Computed values

r2SCAN meta-GGA run on marcasite-type osmium diphosphide finished: electron effective mass me* along the a direction = 0.52 mₑ, me* along c = 0.95 mₑ, conduction-band effective mass along b = 0.96 mₑ
r2SCAN meta-GGA run on K4AuO4 (I4/m) finished: net magnetization = 0.071 T